formula	system	method	remark	result
amorphous InGaZnO₄ cooled from the melt at 270 K/ps	O atom (bonded to 2 In and 1 Ga; to 2 In, 1 Ga and 1 Zn without the defect; 3.62 Å from the defect) at interstitial H (charge -1; as a hydroxyl; nearest metals Zn at 2.5 Å, Ga at 2.8 Å, In at 2.9 Å, Zn at 3.0 Å and Ga at 3.1 Å)	DFT-r2SCAN	not checked against measurements; a learned potential made the glass; metals trap two of the electrons, and in HSE06 such forms are almost never as stable as charge +1; includes a lasting rearrangement of the glass; without the cell's charged background, about 0.2 eV higher per unit of positive charge; with the core hole its sign may differ	initial-state chemical shift of the O 1s binding energy from its mean in the defect-free film -0.52 eV; ΔE_B(O 1s, initial state) with respect to the same site in the defect-free cell -0.26 eV
amorphous 2:1:1 indium-gallium-zinc oxide	O atom (neighbours In at 2.09 Å (which has 5 O), In at 2.16 Å (6 O), Zn at 2.33 Å (5 O), In at 2.38 Å (6 O); 2.59 Å from the defect) at interstitial H (charge -1; as H on metal; nearest metals Ga at 1.6 Å, Zn at 2.4 Å, In at 2.7 Å, In at 3.3 Å and In at 3.3 Å)	DFT-r2SCAN	not checked against measurements; a learned potential made the glass; usually not the lowest form at this charge; without the cell's charged background, about 0.2 eV higher per unit of positive charge; with the core hole its sign may differ	initial-state chemical shift of the O 1s binding energy from its mean in the defect-free film -0.72 eV; ΔE_B(O 1s, initial state) with respect to the same site in the defect-free cell -1.02 eV
amorphous 4:2:3 indium-gallium-zinc oxide	O atom (bonded to 3 In and 1 Zn; 3.11 Å from the defect) at an O vacancy (charge +2; the missing O was bonded to 2 In, 1 Ga and 1 Zn; nearest metals Ga at 2.0 Å, In at 2.1 Å, In at 2.5 Å, Zn at 2.6 Å and Zn at 3.2 Å)	DFT-r2SCAN	not checked against measurements; a learned potential made the glass; without the cell's charged background, about 0.2 eV higher per unit of positive charge; with the core hole its sign may differ	initial-state chemical shift of the O 1s binding energy from its mean in the defect-free film -0.43 eV; ΔE_B(O 1s, initial state) with respect to the same site in the defect-free cell 0.06 eV
amorphous 5:1:6 indium-gallium-zinc oxide	O atom (bonded to 2 In and 1 Zn; 2.58 Å from the defect) at interstitial H (charge -1; as H on metal; nearest metals In at 2.1 Å, In at 2.2 Å, In at 2.2 Å, In at 2.9 Å and Zn at 2.9 Å)	DFT-r2SCAN	not checked against measurements; a learned potential made the glass; usually not the lowest form at this charge; without the cell's charged background, about 0.2 eV higher per unit of positive charge; with the core hole its sign may differ	initial-state chemical shift of the O 1s binding energy from its mean in the defect-free film -0.35 eV; ΔE_B(O 1s, initial state) with respect to the same site in the defect-free cell -0.19 eV
amorphous In-Ga-Zn oxide (In:Ga:Zn = 1:1:2)	O atom (neighbours Zn at 1.92 Å (which has 4 O), Zn at 2.01 Å (3 O), Zn at 2.07 Å (4 O), Zn at 2.14 Å (4 O); 2.5 Å from the defect) at an O vacancy holding one H (charge +1; as H on metal; the missing O was bonded to 1 In and 3 Zn; nearest metals Zn at 1.8 Å, In at 2.1 Å, Zn at 2.3 Å, Zn at 2.5 Å and Zn at 3.6 Å)	DFT-r2SCAN	not checked against measurements; a learned potential made the glass; without the cell's charged background, about 0.2 eV higher per unit of positive charge; with the core hole its sign may differ	initial-state chemical shift of the O 1s binding energy from its mean in the defect-free film 0.71 eV; ΔE_B(O 1s, initial state) with respect to the same site in the defect-free cell 0.71 eV
amorphous 1:2:1 indium-gallium-zinc oxide	O atom (bonded to 1 Ga and 2 Zn; to 1 Ga and 3 Zn without the defect; 3.81 Å from the defect) at an O vacancy (charge +2; the missing O was bonded to 3 Ga; nearest metals Ga at 2.0 Å, Ga at 2.1 Å, Ga at 2.2 Å, Zn at 2.7 Å and Zn at 3.1 Å)	DFT-r2SCAN	not checked against measurements; a learned potential made the glass; without the cell's charged background, about 0.2 eV higher per unit of positive charge; with the core hole its sign may differ	initial-state chemical shift of the O 1s binding energy from its mean in the defect-free film -0.67 eV; ΔE_B(O 1s, initial state) with respect to the same site in the defect-free cell -0.29 eV
amorphous InGaO_x (In/Ga = 1/5)	O atom (neighbours Ga at 1.85 Å (which has 4 O), Ga at 1.86 Å (4 O), In at 2.16 Å (5 O)), undefected host, quenched structure no. 2	DFT-r2SCAN	not checked against measurements; a learned potential made the glass	initial-state chemical shift of the O 1s binding energy from its mean in the defect-free film 0.08 eV
amorphous InZnO_x (In/Zn = 1/2)	interstitial H (charge -1; with two electrons trapped on metals)	DFT-r2SCAN	not checked against measurements; a learned potential made the glass; without the cell's charged background, about 0.2 eV higher per unit of positive charge; with the core hole its sign may differ; most sites may ionize in a larger cell; some sites include a lasting rearrangement of the glass; most sites are probably less stable than at charge +1	initial-state O 1s binding energy shift (averaged over non-hydroxyl O within 4 Å of the defect, relative to the same atoms in the defect-free structure, mean of 8 sites) -0.09 eV; initial-state ΔE_B(O 1s) (mean for non-hydroxyl O within 4 Å of the defect, referenced to the same atoms in the defect-free cell, lowest of 8 sites) -0.27 eV; defect-induced change in the average initial-state 1s binding energy of the same non-hydroxyl oxygen atoms within 4 Å of the defect (maximum across 8 sites) 0.00 eV
amorphous 2:3:1 indium-gallium-zinc oxide	O atom (bonded to 1 In and 3 Ga; to 3 Ga without the defect; 2.46 Å from the defect) at interstitial H (charge -1; as H on metal; nearest metals Ga at 1.8 Å, In at 2.0 Å, Ga at 2.8 Å, Ga at 3.0 Å and Ga at 3.2 Å)	DFT-r2SCAN	not checked against measurements; a learned potential made the glass; usually not the lowest form at this charge; without the cell's charged background, about 0.2 eV higher per unit of positive charge; with the core hole its sign may differ	initial-state chemical shift of the O 1s binding energy from its mean in the defect-free film 0.10 eV; ΔE_B(O 1s, initial state) with respect to the same site in the defect-free cell -0.30 eV
amorphous 3:1:2 indium-gallium-zinc oxide	O atom (bonded to 3 In and 1 Zn; 3.32 Å from the defect) at an O vacancy holding one H (charge +1; as H on metal; the missing O was bonded to 3 In and 1 Zn; nearest metals Zn at 1.7 Å, In at 2.2 Å, In at 2.5 Å, In at 2.6 Å and In at 3.4 Å)	DFT-r2SCAN	not checked against measurements; a learned potential made the glass; includes a lasting rearrangement of the glass; without the cell's charged background, about 0.2 eV higher per unit of positive charge; with the core hole its sign may differ	initial-state chemical shift of the O 1s binding energy from its mean in the defect-free film 0.20 eV; ΔE_B(O 1s, initial state) with respect to the same site in the defect-free cell 0.17 eV
amorphous 1:1:4 indium-gallium-zinc oxide	O atom (bonded to 1 In and 3 Zn; 3.18 Å from the defect) at an O vacancy (charge +2; the missing O was bonded to 1 In, 1 Ga and 1 Zn; nearest metals Ga at 1.9 Å, In at 2.1 Å, Zn at 2.3 Å, Zn at 3.2 Å and Zn at 3.3 Å)	DFT-r2SCAN	not checked against measurements; a learned potential made the glass; includes a lasting rearrangement of the glass; without the cell's charged background, about 0.2 eV higher per unit of positive charge; with the core hole its sign may differ	initial-state chemical shift of the O 1s binding energy from its mean in the defect-free film 0.36 eV; ΔE_B(O 1s, initial state) with respect to the same site in the defect-free cell 0.18 eV
amorphous InGaO_x (In/Ga = 1/1)	O atom (bonded to 2 In and 2 Ga; to 1 In and 2 Ga without the defect; 2.62 Å from the defect) at interstitial H (charge -1; as a hydroxyl; nearest metals In at 2.4 Å, Ga at 2.5 Å, In at 2.5 Å, In at 2.7 Å and Ga at 3.0 Å)	DFT-r2SCAN	not checked against measurements; a learned potential made the glass; metals trap two of the electrons, and in HSE06 such forms are almost never as stable as charge +1; includes a lasting rearrangement of the glass; without the cell's charged background, about 0.2 eV higher per unit of positive charge; with the core hole its sign may differ	initial-state chemical shift of the O 1s binding energy from its mean in the defect-free film -0.28 eV; ΔE_B(O 1s, initial state) with respect to the same site in the defect-free cell -0.14 eV
amorphous 4:1:1 indium-gallium-zinc oxide	O atom (bonded to 3 In and 1 Ga; 2.45 Å from the defect) at an O vacancy holding one H (charge +1; as H on metal; the missing O was bonded to 2 In and 2 Ga; nearest metals Ga at 1.8 Å, Ga at 2.0 Å, In at 2.3 Å, In at 2.4 Å and Ga at 3.4 Å)	DFT-r2SCAN	not checked against measurements; a learned potential made the glass; without the cell's charged background, about 0.2 eV higher per unit of positive charge; with the core hole its sign may differ	initial-state chemical shift of the O 1s binding energy from its mean in the defect-free film 0.35 eV; ΔE_B(O 1s, initial state) with respect to the same site in the defect-free cell 0.48 eV
amorphous 1:3:2 indium-gallium-zinc oxide	O atom (bonded to 1 In and 2 Zn; 3.97 Å from the defect) at interstitial H (charge +1; as a hydroxyl; nearest metals Zn at 2.4 Å, Zn at 2.5 Å, In at 2.6 Å, Ga at 2.6 Å and In at 2.7 Å)	DFT-r2SCAN	not checked against measurements; a learned potential made the glass; without the cell's charged background, about 0.2 eV higher per unit of positive charge; with the core hole its sign may differ	initial-state chemical shift of the O 1s binding energy from its mean in the defect-free film -0.97 eV; ΔE_B(O 1s, initial state) with respect to the same site in the defect-free cell -0.01 eV
amorphous InZnO_x (In/Zn = 2/1)	O atom (bonded to 4 In; 2.90 Å from the defect) at an O vacancy (charge +2; the missing O was bonded to 4 In; nearest metals In at 2.0 Å, In at 2.1 Å, In at 2.3 Å, In at 2.6 Å and In at 3.4 Å)	DFT-r2SCAN	not checked against measurements; a learned potential made the glass; without the cell's charged background, about 0.2 eV higher per unit of positive charge; with the core hole its sign may differ	initial-state chemical shift of the O 1s binding energy from its mean in the defect-free film -0.50 eV; ΔE_B(O 1s, initial state) with respect to the same site in the defect-free cell -0.02 eV
amorphous InZnO_x (In/Zn = 5/1)	O atom (bonded to 4 In; 3.99 Å from the defect) at interstitial H (charge +1; as a hydroxyl; nearest metals In at 2.6 Å, In at 2.7 Å, In at 2.9 Å, In at 3.0 Å and In at 3.2 Å)	DFT-r2SCAN	not checked against measurements; a learned potential made the glass; without the cell's charged background, about 0.2 eV higher per unit of positive charge; with the core hole its sign may differ	initial-state chemical shift of the O 1s binding energy from its mean in the defect-free film 0.65 eV; ΔE_B(O 1s, initial state) with respect to the same site in the defect-free cell 0.01 eV
amorphous Ga-Zn oxide (Ga:Zn = 1:5)	O atom (bonded to 4 Zn; to 3 Zn without the defect; 3.64 Å from the defect) at an O vacancy (charge 0; the missing O was bonded to 4 Zn; nearest metals Zn at 1.4 Å, Zn at 1.9 Å, Zn at 1.9 Å, Ga at 3.3 Å and Zn at 3.5 Å)	DFT-r2SCAN	not checked against measurements; a learned potential made the glass; with the core hole its sign may differ	initial-state chemical shift of the O 1s binding energy from its mean in the defect-free film -0.71 eV; ΔE_B(O 1s, initial state) with respect to the same site in the defect-free cell 0.01 eV
amorphous In-Zn oxide (In:Zn = 1:1)	O atom (bonded to 1 In and 3 Zn; 3.32 Å from the defect) at interstitial H (charge -1; as H on metal; nearest metals Zn at 1.7 Å, Zn at 1.8 Å, In at 2.8 Å, Zn at 2.9 Å and Zn at 3.1 Å)	DFT-r2SCAN	not checked against measurements; a learned potential made the glass; usually not the lowest form at this charge; without the cell's charged background, about 0.2 eV higher per unit of positive charge; with the core hole its sign may differ	initial-state chemical shift of the O 1s binding energy from its mean in the defect-free film -0.12 eV; ΔE_B(O 1s, initial state) with respect to the same site in the defect-free cell 0.04 eV
Ga₂O₃ with an amorphous structure	O atom (bonded to 3 Ga; 2.56 Å from the defect) at an O vacancy (charge 0; the missing O was bonded to 3 Ga; nearest metals Ga at 1.5 Å, Ga at 1.7 Å, Ga at 2.0 Å, Ga at 2.8 Å and Ga at 3.1 Å)	DFT-r2SCAN	not checked against measurements; a learned potential made the glass; with the core hole its sign may differ	initial-state chemical shift of the O 1s binding energy from its mean in the defect-free film 0.28 eV; ΔE_B(O 1s, initial state) with respect to the same site in the defect-free cell 0.19 eV
amorphous In-Ga-Zn oxide (In:Ga:Zn = 1:3:6)	O atom (bonded to 2 In and 1 Zn; 3.19 Å from the defect) at an O vacancy holding one H (charge +1; as H on metal; the missing O was bonded to 1 Ga and 3 Zn; nearest metals Ga at 1.7 Å, Zn at 2.1 Å, Zn at 2.4 Å, Zn at 2.8 Å and Zn at 3.3 Å)	DFT-r2SCAN	not checked against measurements; a learned potential made the glass; without the cell's charged background, about 0.2 eV higher per unit of positive charge; with the core hole its sign may differ	initial-state chemical shift of the O 1s binding energy from its mean in the defect-free film 0.04 eV; ΔE_B(O 1s, initial state) with respect to the same site in the defect-free cell 0.25 eV
In₂O₃ with an amorphous structure	O atom (bonded to 4 In; 3.85 Å from the defect) at interstitial H (charge +1; as a hydroxyl; nearest metals In at 2.9 Å, In at 2.9 Å, In at 2.9 Å, In at 3.1 Å and In at 3.1 Å)	DFT-r2SCAN	not checked against measurements; a learned potential made the glass; without the cell's charged background, about 0.2 eV higher per unit of positive charge; with the core hole its sign may differ	initial-state chemical shift of the O 1s binding energy from its mean in the defect-free film 0.47 eV; ΔE_B(O 1s, initial state) with respect to the same site in the defect-free cell 0.12 eV
amorphous 10:1:1 indium-gallium-zinc oxide	O atom (bonded to 3 In; 4.00 Å from the defect) at an O vacancy (charge 0; the missing O was bonded to 2 In and 1 Ga; nearest metals Ga at 1.8 Å, In at 2.1 Å, In at 2.6 Å, In at 3.1 Å and In at 3.2 Å)	DFT-r2SCAN	not checked against measurements; a learned potential made the glass; it may ionize in a larger cell; with the core hole its sign may differ	initial-state chemical shift of the O 1s binding energy from its mean in the defect-free film -0.27 eV; ΔE_B(O 1s, initial state) with respect to the same site in the defect-free cell 0.13 eV